Calculated properties

Within HSE, CaAuCd3 [I4mm] is found to have a N(E) within ~0.2 eV of EF of 0.430 states/eV per atom. Ti2S2SeTe [P3m1] was studied in rVV10, where its N(E) within ~0.2 eV of EF equals 0.369 states/eV per atom, its Hill shear modulus equals 20.40 GPa, its aggregate Young's modulus Y (VRH) equals 51.66 GPa, its C11 equals 103.9 GPa, its C12 equals 28.17 GPa and its C13 equals 14.90 GPa. Nb5Mo3 [P4/mmm] (under 3 GPa) was studied in WC, where its N(E) within ~0.2 eV of EF equals 0.747 states/eV per atom. Within HISS, IrAgCu2 [P4/mmm] is found to have a N(E) within ~0.2 eV of EF of 0.553 states/eV per atom, a mean Fermi velocity ⟨vF⟩ of 5.437 10⁵ m/s, a C11 of 141.0 GPa, a C12 of 228.5 GPa, a C13 of 134.0 GPa and a C33 of 165.0 GPa. Within r²SCAN+rVV10, V [Im-3m] (+0.75% uniaxial strain along [111]) (remark: doubtful: the average over energy may be far from the value at the Fermi level itself, and can even change the other way) is found to have a N(E) within ~0.2 eV of EF of 1.679 states/eV per atom. Y2SbO2 [I4/mmm] was studied in optB88-vdW, where its N(E) within ~0.2 eV of EF equals 0.139 states/eV per atom. Mg2LaSi2 [P4/mmm] was studied in WC, where its N(E) within ~0.2 eV of EF equals 0.327 states/eV per atom. Within r²SCAN+SOC, HfMoSi [Fmmm] is found to have a N(E) within ~0.2 eV of EF of 0.656 states/eV per atom. Cu2Te2S [C2/m] (-1.5% biaxial strain in the (001) plane) was studied in SOGGA, where its N(E) within ~0.2 eV of EF equals 0.498 states/eV per atom, its strain energy Es equals 1.086 meV atom⁻¹ and its mean in-plane stress σ∥ (positive = tensile) equals -0.497 GPa. La2Y2Pt2O [I4/mmm] was studied in r²SCAN-L (remark: doubtful: the average over energy may be far from the value at the Fermi level itself, and can even change the other way), where its N(E) within ~0.2 eV of EF equals 0.753 states/eV per atom. SiSn [R-3m] (uniaxial strain ε = -0.5% along [0001]) was studied in LAK, where its N(E) within ~0.2 eV of EF equals 0.146 states/eV per atom. Sc2Zr2Ag [I4/mmm] was studied in TM, where its N(E) within ~0.2 eV of EF equals 1.266 states/eV per atom. Within LDA, ScCu4Cd [F-43m] (under biaxial strain of +2.4% in the (110) plane, other dimensions fixed) is found to have a N(E) within ~0.2 eV of EF of 0.490 states/eV per atom, a strain energy Es of 15.93 meV atom⁻¹ and a mean in-plane stress σ∥ (positive = tensile) of 7.469 GPa. Within optB88-vdW, SrMg2InZn [I4mm] (lattice fixed to that of SrMg2InSn) is found to have a N(E) within ~0.2 eV of EF of 0.630 states/eV per atom. BaMgAg [P4/nmm] was studied in HSE (remark: doubtful: the average over energy may be far from the value at the Fermi level itself, and can even change the other way), where its N(E) within ~0.2 eV of EF equals 0.763 states/eV per atom. Sr2AgGa [Amm2] was studied in LDA (VWN), where its N(E) within ~0.2 eV of EF equals 0.815 states/eV per atom and its mean Fermi velocity ⟨vF⟩ equals 3.866 10⁵ m/s. Within LDA+SOC, MgAl [P4/mmm] is found to have a N(E) within ~0.2 eV of EF of 0.401 states/eV per atom. Ca2CuO3 [Immm] (uniaxial strain ε = -3% along [100]) was studied in HSE, where its N(E) within ~0.2 eV of EF equals 0.087 states/eV per atom, its strain energy Es equals 6.657 meV atom⁻¹ and its tension-positive uniaxial stress equals -5.832 GPa. NbPd2 [Immm] was studied in GAM, where its N(E) within ~0.2 eV of EF equals 0.675 states/eV per atom, its mean Fermi velocity ⟨vF⟩ equals 4.844 10⁵ m/s, its direction-averaged ωp equals 5.299 eV and its direction-averaged ρλ equals 9.361 10⁻¹⁶ Ω m². Within r²SCAN+SOC, BaLaPt4 [F-43m] (lattice fixed to that of CaLaPt4) is found to have a N(E) within ~0.2 eV of EF of 0.611 states/eV per atom. Within AM05+SOC, Ba2SrCa [F-43m] is found to have a N(E) within ~0.2 eV of EF of 1.556 states/eV per atom. Ta2Nb2CN [Imm2] was studied in optB88-vdW, where its N(E) within ~0.2 eV of EF equals 0.789 states/eV per atom. Ti4GaSi [I422] was studied in optB86b-vdW, where its N(E) within ~0.2 eV of EF equals 0.855 states/eV per atom. Within r²SCAN, CoB [I41/amd] is found to have a N(E) within ~0.2 eV of EF of 0.628 states/eV per atom and a structural energy difference relative to the Cmcm form of 22.29 meV atom⁻¹.